Simulation summary

Ag at the Σ7 symmetric tilt GB with (321) boundary plane and [-111] rotation axis in fcc Cu, X_Cu substitutional at the GB, distance to GB plane 1.8 Å, one X atom per 0.96 nm² by r²SCAN (remark: this method missed its lab check) → E_seg relative to a substitutional site in bulk Cu (negative if bound) -0.31 eV
amorphous indium gallium zinc oxide with an atomic ratio of In:Ga:Zn = 2:1:2, O atom (bonded to 2 Ga and 1 Zn; 3.22 Å from the defect) at an O vacancy holding one H (charge +1; as H on metal; the missing O was bonded to 1 In, 1 Ga and 1 Zn; nearest metals Ga at 1.6 Å, Zn at 2.0 Å, In at 2.4 Å, Zn at 3.5 Å and Zn at 3.7 Å) by r²SCAN (remark: such values missed their lab check; a learned potential made the glass) → ¹⁷O quadrupolar coupling constant C_Q -4.13 MHz, quadrupolar asymmetry parameter ηQ 0.88
adsorbed CH2NHC on Ru(10-11) by rev-vdW-DF2 → d_min(C–Ru), adsorbate C to surface Ru 2.10 Å, d_min(N–Ru), adsorbate N to surface Ru 2.17 Å, maximum C–N bond distance in the adsorbate 1.48 Å, nitrogen–hydrogen bond length in the adsorbate 1.03 Å, carbon–hydrogen bond length in the adsorbate 1.10 Å
the gas-phase reaction BH2OCH(CH2N(CH3)2)(CH3) → CH3N(CH3)CH2CHCH2 + BH2OH by ωB97M(2)//PBE0-D3(BJ) (remark: the same calculation in ωB97M-V missed its lab check on main-group barriers) → activation enthalpy ΔH‡ at 298 K, one step 256.7 kJ mol⁻¹
thermal ALD of Rh on Rh(111) from RhH(PF3)4, then HCOOH, doses: 10 Pa for 2 s then 100 Pa for 10 s, with 5 s purges by a mean-field microkinetic model on optB88-vdW//rev-vdW-DF2 (worse than guessing on published processes) (remark: this model missed its lab check; no growth of Rh; that may be false, as this functional puts deposition too far uphill) → net areal density of Rh atoms added per cycle at 100 °C 0.014 atoms/nm²
InGaZnO4 in the amorphous phase, O atom (bonded to 1 In, 1 Ga and 1 Zn; 3.82 Å from the defect) at interstitial H (charge -1; as H on metal; nearest metals Ga at 1.6 Å, Zn at 1.8 Å, Zn at 2.9 Å, Ga at 3.1 Å and Zn at 3.5 Å) by LAK on r2SCAN geometries (remark: such values missed their lab check; a learned potential made the glass; usually not the lowest form at this charge; includes a lasting rearrangement of the glass; the sign means little, as η is near 1) → ¹⁷O quadrupolar coupling constant C_Q -4.45 MHz
gaseous PhNMe2, name: N,N-dimethylaniline by B2GP-PLYP-D3(BJ)//ωB97X-D3(BJ) (remark: spin-contaminated) → first vertical ionization energy 7.38 eV, adiabatic ionisation energy 7.21 eV
amorphous indium gallium zinc oxide with an atomic ratio of In:Ga:Zn = 5:1:3, In atom (bonded to 6 O at 2.09 to 2.23 Å), quenched structure 3, no defects by LAK on r2SCAN geometries (remark: such values missed their lab check, which had only other elements; a learned potential made the glass) → ¹¹⁵In quadrupole coupling C_Q (eQV_zz/h) 149 MHz
RuAl(110)/TaN(111)/RuAl(110) sandwich with CsCl-type RuAl and 7 atomic planes of Ta-terminated rock-salt TaN, written from the bottom layer up, lattice-matched with 8:12:8 surface cells, strains up to 3%, close-packed rows misoriented by 7° at the lower interface and 7° at the upper by r²SCAN (remark: this method missed its lab check; an idealized interface; it has moments that may be an artifact) → work of adhesion between the TaN and the upper RuAl 5.20 J/m^2
O-deficient, Mg-doped monoclinic ZrO2 (P21/c), 6.25% of cation sites holding Mg and 3.12% of O sites empty for charge neutrality, Zr30Mg2O62 SQS supercell, one configuration, matched to the polar phase's (001) plane at +2% biaxial strain, own lowest-energy orientation by GGA-PBEsol (remark: not checked against measurements) → calculated Eg (counting any defect levels) 3.60 eV
NH2/NH-terminated β-Si3N4(0001) with 6.0 NH2 nm⁻² and 6.0 NH nm⁻², N atom (in C4H14N3Ti; bonded to 2 H and Ti; donating an H bond to N) of the adsorbed product of the step N-Ti(NMe2)3* + NH3 → N-Ti(NH2)(NMe2)2* + HNMe2 (earlier: Ti(NMe2)4 binds at N-H and loses NMe2 as HNMe2), at a coverage of 0.67/nm² by HSE06 ΔSCF on r2SCAN+rVV10 geometries (remark: not checked against measurements; the product may have lower forms) → N 1s BE shift from N with 3 bonded H neighbors in NH3 vapor -3.87 eV
monoclinic ZrO2(001) with 7.5 bridging OH nm⁻², etch step *Zr + *OH + HF(g) → *Zr-F + H2O(g) (HF turning OH into H2O), surface unit cell of 1.07 nm² by transition-state theory on RPBE//r2SCAN+rVV10 (remark: not checked against measurements; the products lie above the transition state) → log10 of the rate of passing over the activation barrier in s⁻¹ per available site, gas reactant at 1 Torr, 600 °C 1.9
the aqueous cleavage of the Si-H bond of Si(OSiH3)(SiH3)(OH)-H (a cluster model of silicon with oxygen) by HF2⁻, 3 further explicit waters, etchant at 1 mol/L, associative path by ωB97M-V/SMD//B3LYP-D4 (remark: this method missed its lab check) → Δ‡G at 25 °C (greatest increase from the reactants or any preceding local minimum) 42.9 kJ mol⁻¹, common logarithm of the transition-state theory (TST) rate per bond per second in 1 molar etchant at 25 °C 5.3, log k2 (Eyring, per bond, k2 in M⁻¹ s⁻¹, 25 °C, infinite dilution) 5.3
clean TiN(100), reaction RuO4 → RuO4* (between the inhibitors) at a full inhibitor layer of acetylacetone (enol) (bound by Hacac → C5H7O2* + ½ H2; 3.4 per nm²), 1.78 nm² surface unit cell by optB88-vdW//r2SCAN+rVV10 (remark: not checked against measurements; its electronic state is in doubt; the adsorbed precursor is ionized, so this holds only at about one per cell; the top may be a constrained point on the way into the layer) → activation barrier from the adsorbed state 1.02 eV
transition state of the gas-phase ligand exchange Mo(N(CH3)2)4 + BH3 → MoH(N(CH3)2)3 + BH2N(CH3)2, reaction path with spin multiplicity 3, step 2 of 2 by ωB97X-D3(BJ) → unsigned imaginary frequency νi 175 cm^-1, bond length d_Mo–B of the additional bond between the two reacting species 2.38 Å, Mayer bond order of the extra molybdenum–boron bond connecting the two reactant fragments 0.36, bond length d_Mo–H of the additional bond between the two reacting species 2.10 Å, Mayer bond order of the extra molybdenum–hydrogen bond connecting the two reactant fragments 0.20, Σq_Hirshfeld (atoms of reactant 1) 0.23 e
amorphous Al2O3 with 7.2 OH per nm², band of the symmetric C-H stretch of CH3 bonded to Si (3 modes per cell) at the reacting site after the step O-H* + SiMe3(NMe2) → O-SiMe3* + HNMe2, 1.1 nm² cell by GGA-PBEsol (remark: not checked against measurements; one small patch, and a learned potential made the glass; the product may have lower forms; rough, from few k-points) → per-cell infrared absorption intensity summed over x and y in the surface plane 24 km/mol